Crystal, Symmetry, System, Functional, Remark, Result, observed
Bi2Ca4Sb, I-42d, "neutral Bi vacancy (V_Bi), supercell of 28 atoms", HISS+SOC, -, density of states within about 0.4 eV of the Fermi level 0.228 states/eV per atom, -
CuGeAsS, R3m, "substitutional Ga on the Ge site (Ga_Ge), substituted fraction x = 1/13", r2SCAN+SOC, -, density of states within about 0.4 eV of the Fermi level 0.148 states/eV per atom, -
Y3MnAu5, R-3, "Cu substituting for Au (8-fold site), 1 in 20", DFT-PBEsol, -, density of states within about 0.4 eV of the Fermi level 0.618 states/eV per atom; spin polarisation near the Fermi level -9.97 %; net spin moment of the cell 15.72 μB; largest spin moment on one atom 3.904 μB, -
Zr2HfN3, P21/m, -, DFT-PBEsol, -, density of states within about 0.4 eV of the Fermi level 0.311 states/eV per atom; shear modulus (Hill average) 159.5 GPa; Young's modulus (Hill average) 400.4 GPa; Poisson's ratio (Hill average) 0.256; longitudinal speed of sound in a polycrystal 7.128 km/s; transverse speed of sound in a polycrystal 4.085 km/s, -
L12 Ni3Mn, Pm-3m, -, DFT (LDA), -, density of states within about 0.4 eV of the Fermi level 1.185 states/eV per atom; spin polarisation near the Fermi level 33.17 %; largest spin moment on one atom 2.683 μB, "ordered moment = 3.18 μB (Cu3Au type, ordered, for Mn, 298 K, neutron diffraction)"
YLa3Sb4, Cmmm, "substitutional Zr on the Y site (Zr_Y), substituted fraction x = 1/4", rev-vdW-DF2, -, density of states within about 0.4 eV of the Fermi level 0.210 states/eV per atom, -
Zr7HfN8, P-6m2, "substitutional C on the N site (C_N) (site 2 of 4), 12.5% C substitution", hybrid DFT (HSE06), -, density of states within about 0.4 eV of the Fermi level 0.191 states/eV per atom, -
beta-YbLaS3, -, "substitutional Ba on the La site (Ba_La), substituted fraction x = 1/6", DFT-PBEsol, -, density of states within about 0.4 eV of the Fermi level 2.696 states/eV per atom, -
Al3Ag2Sr, P6/mmm, -, DFT-PBEsol, -, density of states within about 0.4 eV of the Fermi level 0.283 states/eV per atom, -
V5TiS6, P-31m, -, DFT (r2SCAN), -, density of states within about 0.4 eV of the Fermi level 0.768 states/eV per atom, -
Sn3Si5, P3m1, "substitutional Al on the Sn site (Al_Sn) (next to 3 Si and 1 Sn), 8.33% Al substitution", DFT-PBEsol, -, density of states within about 0.4 eV of the Fermi level 0.180 states/eV per atom, -
Co3Si, P63/mmc, "In substituting for Si, 1 in 6", DFT (r2SCAN), "doubtful: the cells may be in different spin or electronic states, so their differences needn't come from the stated change", density of states within about 0.4 eV of the Fermi level 0.944 states/eV per atom, -